DFT results

In2Ti in #65 / r2SCAN / lattice constant a 4.261 Å / lattice constant b 13.12 Å / lattice constant c 4.342 Å / density 7.591 g/cm³ / mean distance to the nearest neighbour 2.945 Å / shortest distance between two atoms 2.881 Å
Zr4C2SbS in P-6m2 / r2SCAN / formation energy -1.27 eV per atom
β′-MoO3, La at the Mo position (La_Mo) (site 2 of 2), 1 in 8 / HLE17 / net spin moment of the cell 2.999 μB / largest spin moment on one atom 0.782 μB
Ge2Hf2Ti in #127, (101) face, 9.8 Å film / PBEsol / surface energy 2.31 J/m²
B20 AlPd, Mn at the Pd position (Mn_Pd), 1 in 32 / r2SCAN / density of states within about 0.4 eV of the Fermi level 0.217 states/eV per atom / spin polarisation near the Fermi level -8.59 % / net spin moment of the cell 4.245 μB / largest spin moment on one atom 3.935 μB
Cr2MnS4 in #2, neutral S vacancy (V_S) (4-fold site), 28-atom cell, from the pure elements / HSE06 (remark: doubtful: it includes the strain energy of another functional's geometry) / formation energy 2.69 eV
BiCuSr in #160, Ni at the Cu position (Ni_Cu) (7-fold site), 1 in 8 / HSE06 / density of states within about 0.4 eV of the Fermi level 0.134 states/eV per atom
Pt2RhRu5 in #156, (11-20) face, 5.4 Å film / PBEsol / surface energy 3.25 J/m²
InGa6P2As5 in Cm, neutral As vacancy (site 4 of 5), 42-atom cell, from the pure elements / PET-OMAD-S (machine-learned potential) / formation energy 3.02 eV
AgCu8 in #148 / r2SCAN / density of states within about 0.2 eV of the Fermi level 0.288 states/eV per atom
Li5PbNb2O8 in P2, far pair / PBEsol (remark: doubtful: the cell, or its vacuum, may be too small for this result) / interaction energy of the pair (negative for attraction) -0.795 eV
CaO4W in #88, (101) face, 4.7 Å film / HISS (remark: doubtful: it includes the strain energy of another functional's geometry) / surface energy 0.47 J/m²
HfPtSe6Zr in #8 / HSE06 / calculated smallest direct gap 1.298 eV
B20 NiSi in P213, Be substituting for Ni, 1 in 16 / r2SCAN / lattice constant a 4.471 Å / mean distance from the doped site to its 7 nearest neighbours 2.410 Å / change in volume per atom 0.423 %
Fe8GeSi3Zr2 in #38 / HISS / calculated band gap 0.00 eV
PSb in #2, 2D form, 1 layer / HSE06+D3(BJ) (remark: doubtful) / work function 4.53 eV
O6PtSrW in #149 / PET-OMAD-S (machine-learned potential) / shear modulus (Hill average) 37.33 GPa / Young's modulus (Hill average) 99.87 GPa / elastic constant C11 181.0 GPa / elastic constant C12 98.24 GPa / elastic constant C13 75.21 GPa / elastic constant C33 109.5 GPa
Ca2RhGeSn in C2/m, neutral Ca vacancy (6-fold site), 30-atom cell, from the pure elements / HSE06 (remark: doubtful: it includes the strain energy of another functional's geometry) / formation energy 2.53 eV
LaZnSbO in R-3m, neutral O vacancy, 32-atom cell, from the pure elements / r2SCAN / formation energy 6.40 eV
Al3CoTi4 in #8, (010) face, 6.0 Å film / r2SCAN (remark: doubtful: the cells may differ in a second way, such as a distortion that only some of them made, so their differences needn't come from the stated change) / distance between the film's outermost nuclei 5.292 Å
Pt2Zn3Sn2 in P63/mmc, In substituting for Zn (9-fold site), 1 in 18 / PBEsol / density of states within about 0.4 eV of the Fermi level 0.269 states/eV per atom
Ca3Sc2HfAs6 in C2/m, (010) surface, 11.8 Å film / HSE06 (remark: doubtful: this k-mesh is coarse for a metal) / electron affinity 3.38 eV
PtS2 in R-3m, sheet, 1 layer / SCAN / mean electron effective mass 0.38 electron masses
CsO8S2V in #147 / HSE06 (remark: doubtful) / calculated widest gap near the Fermi level 3.220 eV